With r²SCAN, we obtain for HfFeGe in #139 an interband ε2 (3 eV) of 11 and an interband ε2 (5 eV) of 9.5. Calculations on the 119Sn Mössbauer spectrum of NaAgSn2Cl6 in R3 with r2SCAN+rVV10 yield a mean isomer shift against CaSnO3 or SnO2 of 3.96 mm/s. With r2SCAN+rVV10, we obtain for NpHCl2 in P63/mmc a magnetic moment of 0.00 μB/atom. With r²SCAN, we obtain for La2YHfN4 in #10 an elastic constant (C44) of 112 GPa, an elastic constant (C55) of 106 GPa, an elastic constant (C66) of 104 GPa, an elastic constant (C15) of -6.4 GPa, an elastic constant (C25) of 8.2 GPa and an elastic constant (C35) of -3.4 GPa. With r²SCAN, we obtain for Cu2C5NH4SBr in #7 a hole mass (at 8° from a) of 0.50 m_e, a hole mass (at 8° from the normal to the ab plane) of 2.2 m_e and a hole mass (along b) of 24 m_e. With r²SCAN, we obtain for TiNi5Al4 in #123 a states at the Fermi level of 0.60 per eV per atom. With r2SCAN+rVV10, we obtain for C8H8ClNO6 in P-1 a formation energy of -0.26 eV/atom. With r²SCAN, we obtain for Nd2ZrSe5 in #62 an elastic constant (C11) of 97.5 GPa, an elastic constant (C12) of 60.3 GPa, an elastic constant (C13) of 40.1 GPa, an elastic constant (C22) of 137 GPa, an elastic constant (C23) of 54.1 GPa and an elastic constant (C33) of 120 GPa. With r²SCAN, we obtain for Ca2Rh3Ge in #166 a plasma frequency of 4.21 eV, a rms Fermi velocity of 5.04 ×10⁵ m/s, a resistivity times mean free path of 15.0 ×10⁻¹⁶ Ω m², a lowest plasma frequency of 3.75 eV, a highest plasma frequency of 5.00 eV and a resistivity times mean free path along best axis of 11.6 ×10⁻¹⁶ Ω m². Calculations on LaScGe2 in #62 with r²SCAN yield an electrons per atom (filled shells, Ge 4s) of 1.4, a band centre from the Fermi level (filled shells, Ge 4s) of -8.78 eV, an electrons per atom (filled shells, Ge 4p) of 2.9 and a band centre from the Fermi level (filled shells, Ge 4p) of -2.78 eV. With r2SCAN+rVV10, we obtain for C14H18N4Se2 in #2 an energy above hull of 187 meV/atom, a cohesive energy of 4.62 eV/atom and a density of 1.85 g/cm³. With r²SCAN, we obtain for Rh2FeGa in #123 (remark: metallic, and in good metals electrons carry most of the heat) a bulk over shear modulus of 2.88, a longitudinal sound speed of 5.56 km/s, a transverse sound speed of 2.71 km/s, a mean sound speed of 3.04 km/s, a Debye temperature of 381 K and a minimum lattice thermal conductivity of 1.1 W/(m K). Calculations on Cs3Ce2ScS6 in #12 with r2SCAN+rVV10 yield a site moments (Ce) of 0.99 μB. With r2SCAN+rVV10 shifted to the HSE06 gap, we obtain for BaPtCl6 in R-3m a calculated onset above band gap of 0.22 eV, an onset of direct absorption at 10 per μm of 3.48 eV, a direct absorption at 589 nm of 0.00 per μm and an efficiency of an ideal solar cell 0.5 μm thick by direct absorption of 4.8 %. With r²SCAN, we obtain for Mg2Pd5Bi in #139 a resistivity times mean free path along worst axis of 15.4 ×10⁻¹⁶ Ω m². Calculations on RbKPdH2 in #107 with r²SCAN yield an electron density of states mass of 1.1 m_e, an effective density of conduction states at 300 K of 2.9e+19 per cm³, a distance to the next conduction band of 1.55 eV, a hole mass of 1.6 m_e, a hole density of states mass of 3.6 m_e and an effective density of valence states at 300 K of 1.7e+20 per cm³.